| compound | space group | functional | remark | E_form [eV atom⁻¹] |
|---|---|---|---|---|
| Mg2Zn4S5Se | P1 | HSE | - | -1.1 |
| Ta3V5Mo4Os4 | P-43m | OFR2 | doubtful: it includes the strain energy of another functional's geometry | -0.3 |